Simulation summary

Task: estimate the HSE06+D3 result for LuGaCl<sub>6</sub> (No. 5).
Answer: average Lu-site bond length (6 nearest neighbors) 2.597 Å